Calculated properties

Compound, System, Method, Remark, Result
"the aqueous cleavage of the Si-N bond of SiF-NH at a corner of the cage Si4(NH)6, whose other corners bear H (a cluster model of silicon nitride) by OH⁻", "3 further explicit waters, etchant at 1 mol/L, associative path", PBE0-D3(BJ)/SMD//B3LYP-D4, this method missed its lab check; the change with temperature is unreliable; ωB97M-V's Si-N barriers are far below those from measured etch rates, common logarithm of the transition-state theory (TST) rate per bond per second in 1 molar etchant at 80 °C 3.1
attack by OH⁻(aq) on the SiON model cluster Si(NH2)3-OSiH3 with rupture of the Si–O bond, "3 extra explicit H2O, [etchant] = 1 M, associative pathway", PBE0-D3(BJ)/SMD//B3LYP-D4, this method missed its lab check; the change with temperature is unreliable, common logarithm of the transition-state theory (TST) rate per bond per second in 1 molar etchant at 80 °C 1.2
Si–Ge oxidation by HO2⁻(aq) in SiGe modeled as the Si(GeH3)2(OH)-GeH3 cluster, "stepwise oxidative pathway, 1 M etchant, 3 added explicit waters", r2SCAN-D4/SMD//B3LYP-D4, this method missed its lab check; the change with temperature is unreliable; ωB97M-V's barriers for Ge and SiGe are far above those from measured etch rates, common logarithm of the transition-state theory (TST) rate per bond per second in 1 molar etchant at 80 °C 6.4
cleavage of the Si–Ge bond by aqueous OH⁻ in the Si(GeH3)F2-GeH3 cluster model of SiGe, "3 extra explicit H2O, [etchant] = 1 M, associative pathway", PBE0-D3(BJ)/SMD//B3LYP-D4, "this method missed its lab check; the change with temperature is unreliable; rough, as its top isn't a saddle; ωB97M-V's barriers for Ge and SiGe are far above those from measured etch rates", common logarithm of the transition-state theory (TST) rate per bond per second in 1 molar etchant at 80 °C 4.9
F⁻-induced scission of the Ge-H bond of Ge(GeH3)2(OH)-H (a Ge model cluster) in water, "reactants plus 3 explicit H2O, etchant conc. 1 M, direct non-adduct route", PBE0-D3(BJ)/SMD//B3LYP-D4, "this method missed its lab check; the change with temperature is unreliable; rough, as its top isn't a saddle; ωB97M-V's barriers for Ge and SiGe are far above those from measured etch rates", common logarithm of the transition-state theory (TST) rate per bond per second in 1 molar etchant at 80 °C -10.3
H3PO4-mediated hydrolytic scission of the Si–O bond in aqueous Si(OH)3-OAl(OH)2(H2O) (a molecular model of aluminum silicate), "3 extra explicit H2O, [etchant] = 1 M, associative pathway", r2SCAN-D4/SMD//B3LYP-D4, "this method missed its lab check; the change with temperature is unreliable; the metal has fewer neighbors than in many solids, so may react far more easily than its film; the metal may hold too few waters; forms with a further bridge, which can be much lower, were left out", common logarithm of the transition-state theory (TST) rate per bond per second in 1 molar etchant at 80 °C 1.4; common logarithm of the transition-state theory (TST) rate per bond per second in 1 molar etchant at 160 °C 3.5
Ge–Si oxidation by HO2⁻(aq) in SiGe modeled as the GeH2(SiH3)-SiH3 cluster, "stepwise oxidation, etchant concentration 1 mol/L, no extra explicit H2O", LC-ωPBE-D3(BJ)/SMD//B3LYP-D4, "this method missed its lab check; the change with temperature is unreliable; with so few waters the separated reactants lie too high, so the etchant seems too reactive; ωB97M-V's barriers for Ge and SiGe are far above those from measured etch rates", common logarithm of the transition-state theory (TST) rate per bond per second in 1 molar etchant at 80 °C 6.3
the aqueous cleavage of the Si-Cl bond of SiCl3-Cl by F⁻, "3 further explicit waters, etchant at 1 mol/L, associative path", LC-ωPBE-D3(BJ)/SMD//B3LYP-D4, "this method missed its lab check; the change with temperature is unreliable; rough, as its top isn't a saddle", common logarithm of the transition-state theory (TST) rate per bond per second in 1 molar etchant at 80 °C 4.7
the aqueous cleavage of the Ga-As bond of Ga(OH)2(H2O)-AsH2 (a cluster model of GaAs) by water, "3 further explicit waters, in pure water, hydrolysis", LC-ωPBE-D3(BJ)/SMD//B3LYP-D4, "this method missed its lab check; the change with temperature is unreliable; rough, as its top isn't a saddle; the metal has fewer neighbors than in many solids, so may react far more easily than its film; the metal may hold too few waters; ωB97M-V's barriers on metals are below measured ones", log10 of the pseudo-first-order Eyring rate constant per bond in s⁻¹ at 80 °C in pure water -1.6; log10 of the pseudo-first-order Eyring rate constant per bond in s⁻¹ at 160 °C in pure water -0.2
HCl-induced splitting of ZrF3-OZr(OH)3 (ZrO2 model cluster) at its Zr–O bond under aqueous conditions, "3 additional explicit water molecules, 1 M preassociated etchant, incoming ligand binds to the metal first", PBE0-D3(BJ)/SMD//B3LYP-D4, "this method missed its lab check; the change with temperature is unreliable; the metal has fewer neighbors than in many solids, so may react far more easily than its film; the metal may hold too few waters; ωB97M-V's barriers on metals are below measured ones; forms with a further bridge, which can be much lower, were left out", decadic logarithm of the Eyring–Polanyi rate per bond in s⁻¹ at 80 °C with the pre-formed etchant complex at 1 mol dm⁻³ 4.7
"aqueous-phase Si–N bond cleavage by H2O, aided by ethylenediamine, in the SiN_x model cluster Si(NH2)3-NH2", "3 extra explicit H2O, [etchant] = 1 M, associative pathway", PBE0-D3(BJ)/SMD//B3LYP-D4, this method missed its lab check; the change with temperature is unreliable; ωB97M-V's Si-N barriers are far below those from measured etch rates, common logarithm of the transition-state theory (TST) rate per bond per second in 1 molar etchant at 80 °C 3.5
aqueous cleavage of the Si-O bond of Si(CH3)(OH)2-OSiH3 (a cluster model of a low-k organosilicate) by NH2OH (by its O), "3 extra explicit H2O, [etchant] = 1 M, associative pathway", ωB97M-V/C-PCM//B3LYP-D4, this method missed its lab check; the change with temperature is unreliable, common logarithm of the transition-state theory (TST) rate per bond per second in 1 molar etchant at 80 °C -3.7
the aqueous cleavage of the Si-O bond of Si(OH)2-O in the ring Si(OH)2O(Si(OH)2O)2 (a cluster model of strained SiO2) by HF, "3 further explicit waters, etchant at 1 mol/L, associative path", ωB97M-V/C-PCM//B3LYP-D4, this method missed its lab check; the change with temperature is unreliable, common logarithm of the transition-state theory (TST) rate per bond per second in 1 molar etchant at 80 °C 2.8
Sc–N bond cleavage in Sc(OH)2(H2O)-NHSc(OH)2(H2O) (a cluster model of ScN) by F⁻ in aqueous solution, "plus 3 explicit H2O, etchant conc. 1 M, route beginning with attachment of the incoming group to the metal", PBE0-D3(BJ)/SMD//B3LYP-D4, "this method missed its lab check; the change with temperature is unreliable; the metal has fewer neighbors than in many solids, so may react far more easily than its film; the metal may hold too few waters; ωB97M-V's barriers on metals are below measured ones; forms with a further bridge, which can be much lower, were left out", common logarithm of the transition-state theory (TST) rate per bond per second in 1 molar etchant at 80 °C 6.9
HBr-induced splitting of Ga(OH)2(H2O)-NH2 (GaN model cluster) at its Ga–N bond under aqueous conditions, "3 additional explicit water molecules, 1 M preassociated etchant, incoming ligand binds to the metal first", r2SCAN-D4/SMD//B3LYP-D4, "this method missed its lab check; the change with temperature is unreliable; the metal has fewer neighbors than in many solids, so may react far more easily than its film; the metal may hold too few waters; ωB97M-V's barriers on metals are below measured ones", decadic logarithm of the Eyring–Polanyi rate per bond in s⁻¹ at 80 °C with the pre-formed etchant complex at 1 mol dm⁻³ 7.4
aqueous cleavage of the B-N bond of B(OH)2-NHB(NH2)2 (a cluster model of boron nitride) by HF, "3 extra explicit H2O, [etchant] = 1 M, associative pathway", ωB97M-V/C-PCM//B3LYP-D4, this method missed its lab check; the change with temperature is unreliable, common logarithm of the transition-state theory (TST) rate per bond per second in 1 molar etchant at 80 °C 1.0
the aqueous cleavage of the Si-O bond of Si(OSi(OH)3)2(OH)-OSi(OH)3 (a cluster model of SiO2) by acid hydrolysis with H3O⁺, "3 further explicit waters, etchant at 1 mol/L, associative path", r2SCAN-D4/SMD//B3LYP-D4, "this method missed its lab check; the change with temperature is unreliable; probably too high, as the hydronium must stay beside the bond", common logarithm of the transition-state theory (TST) rate per bond per second in 1 molar etchant at 80 °C -2.6; common logarithm of the transition-state theory (TST) rate per bond per second in 1 molar etchant at 160 °C -2.0
hydrolysis of the Si–F bond of Si(OH)F2-F in water, "pure water, 3 explicit water molecules added, via the associative pathway", ωB97M-V/C-PCM//B3LYP-D4, this method missed its lab check; the change with temperature is unreliable, log10 of the pseudo-first-order Eyring rate constant per bond in s⁻¹ at 80 °C in pure water 5.2; log10 of the pseudo-first-order Eyring rate constant per bond in s⁻¹ at 160 °C in pure water 5.2
aqueous cleavage of the Ga-N bond of Ga(OH)2(H2O)-NHGa(OH)2(H2O) (a cluster model of GaN) by NH2OH (by its O), "plus 3 explicit H2O, etchant conc. 1 M, route beginning with attachment of the incoming group to the metal", PBE0-D3(BJ)/SMD//B3LYP-D4, "this method missed its lab check; the change with temperature is unreliable; the metal has fewer neighbors than in many solids, so may react far more easily than its film; the metal may hold too few waters; ωB97M-V's barriers on metals are below measured ones; forms with a further bridge, which can be much lower, were left out", common logarithm of the transition-state theory (TST) rate per bond per second in 1 molar etchant at 80 °C 3.0
the aqueous cleavage of the Si-N bond of Si(NH2)(OH)2-NH2 (a cluster model of silicon nitride) by H3PO4, "3 further explicit waters, etchant at 1 mol/L, associative path", PBE0-D3(BJ)/SMD//B3LYP-D4, this method missed its lab check; the change with temperature is unreliable; ωB97M-V's Si-N barriers are far below those from measured etch rates, common logarithm of the transition-state theory (TST) rate per bond per second in 1 molar etchant at 80 °C 7.6; common logarithm of the transition-state theory (TST) rate per bond per second in 1 molar etchant at 160 °C 8.8
aqueous cleavage of the Ti-N bond of Ti(OOH)(OH)2-NHTi(OH)3 (a cluster model of titanium nitride in peroxide) by H3PO4, "plus 3 explicit H2O, etchant conc. 1 M, route beginning with attachment of the incoming group to the metal", ωB97M-V/C-PCM//B3LYP-D4, "this method missed its lab check; the change with temperature is unreliable; the metal has fewer neighbors than in many solids, so may react far more easily than its film; the metal may hold too few waters; ωB97M-V's barriers on metals are below measured ones; forms with a further bridge, which can be much lower, were left out", common logarithm of the transition-state theory (TST) rate per bond per second in 1 molar etchant at 80 °C 4.0; common logarithm of the transition-state theory (TST) rate per bond per second in 1 molar etchant at 160 °C 3.6
"the aqueous cleavage of the Sn-O bond of Sn(OH)3-OIn(OH)2(H2O) (a cluster model of an oxide of In, Ga, Zn or Sn, such as IGZO or ITO) by F⁻", "3 further explicit waters, etchant at 1 mol/L, a path on which the metal first binds the new group", r2SCAN-D4/SMD//B3LYP-D4, "this method missed its lab check; the change with temperature is unreliable; the metal has fewer neighbors than in many solids, so may react far more easily than its film; the metal may hold too few waters; ωB97M-V's barriers on metals are below measured ones; forms with a further bridge, which can be much lower, were left out", common logarithm of the transition-state theory (TST) rate per bond per second in 1 molar etchant at 80 °C 6.4
the aqueous cleavage of the Si-O bond of Si(OH)2F-OSiH3 (a cluster model of SiO2) by acid hydrolysis with H3O⁺, "6 further explicit waters, etchant at 1 mol/L, associative path", PBE0-D3(BJ)/SMD//B3LYP-D4, "this method missed its lab check; the change with temperature is unreliable; probably too high, as the hydronium must stay beside the bond", common logarithm of the transition-state theory (TST) rate per bond per second in 1 molar etchant at 80 °C 1.3; common logarithm of the transition-state theory (TST) rate per bond per second in 1 molar etchant at 160 °C 1.4
cleavage by aqueous OH⁻ of the Si–O bond in the PSG cluster model Si(OH)3-OPO(OH)2, "3 extra explicit H2O, [etchant] = 1 M, associative pathway", ωB97M-V/C-PCM//B3LYP-D4, this method missed its lab check; the change with temperature is unreliable, common logarithm of the transition-state theory (TST) rate per bond per second in 1 molar etchant at 80 °C 6.0
the aqueous oxidation of the Si-Si bond of SiH2(OH)-SiH3 (a cluster model of silicon) by HO2⁻, "3 further explicit waters, etchant at 1 mol/L, multistep oxidation", PBE0-D3(BJ)/SMD//B3LYP-D4, this method missed its lab check; the change with temperature is unreliable, common logarithm of the transition-state theory (TST) rate per bond per second in 1 molar etchant at 80 °C 7.7
OH⁻ attack on SiCl2(OH)-Cl in water leading to Si–Cl cleavage, "3 extra explicit H2O, [etchant] = 1 M, associative pathway", LC-ωPBE-D3(BJ)/SMD//B3LYP-D4, this method missed its lab check; the change with temperature is unreliable, common logarithm of the transition-state theory (TST) rate per bond per second in 1 molar etchant at 80 °C 1.6
acetic acid attack in water that cleaves the Si–O bond of a Si(OH)3-OSi(OH)3 cluster used to model SiO2, "3 extra explicit H2O, [etchant] = 1 M, associative pathway", LC-ωPBE-D3(BJ)/SMD//B3LYP-D4, this method missed its lab check; the change with temperature is unreliable, common logarithm of the transition-state theory (TST) rate per bond per second in 1 molar etchant at 80 °C -0.3
cleavage of the Si–O bond by aqueous HF2⁻ in the Si(OH)3-OSi(OH)3 cluster model of SiO2, "6 extra explicit H2O, [etchant] = 1 M, associative pathway", ωB97M-V/C-PCM//B3LYP-D4, this method missed its lab check; the change with temperature is unreliable, common logarithm of the transition-state theory (TST) rate per bond per second in 1 molar etchant at 80 °C 4.7
HCl-induced splitting of InCl2(H2O)-SbH2 (InSb model cluster) at its In–Sb bond under aqueous conditions, "3 additional explicit water molecules, 1 M preassociated etchant, incoming ligand binds to the metal first", PBE0-D3(BJ)/SMD//B3LYP-D4, "this method missed its lab check; the change with temperature is unreliable; the metal has fewer neighbors than in many solids, so may react far more easily than its film; the metal may hold too few waters; ωB97M-V's barriers on metals are below measured ones", decadic logarithm of the Eyring–Polanyi rate per bond in s⁻¹ at 80 °C with the pre-formed etchant complex at 1 mol dm⁻³ 1.3
cleavage of the Si–O bond by aqueous NH2O⁻ in the Si(OSiH3)F2-OSiH3 cluster model of SiO2, "3 extra explicit H2O, [etchant] = 1 M, associative pathway", r2SCAN-D4/SMD//B3LYP-D4, this method missed its lab check; the change with temperature is unreliable, common logarithm of the transition-state theory (TST) rate per bond per second in 1 molar etchant at 80 °C 3.5
cleavage of the B–N bond by aqueous OH⁻ in the B(OH)2-NHSiH3 cluster model of SiBN, "3 extra explicit H2O, [etchant] = 1 M, associative pathway", PBE0-D3(BJ)/SMD//B3LYP-D4, this method missed its lab check; the change with temperature is unreliable, common logarithm of the transition-state theory (TST) rate per bond per second in 1 molar etchant at 80 °C 2.6
the aqueous oxidation of the Ge-H bond of Ge(GeH3)3-H (a cluster model of germanium) by HO2⁻, "3 further explicit waters, etchant at 1 mol/L, one-step oxidation", ωB97M-V/C-PCM//B3LYP-D4, "this method missed its lab check; the change with temperature is unreliable; probably too high, as this functional overestimates saddles with a long O-O bond; ωB97M-V's barriers for Ge and SiGe are far above those from measured etch rates", common logarithm of the transition-state theory (TST) rate per bond per second in 1 molar etchant at 80 °C -8.5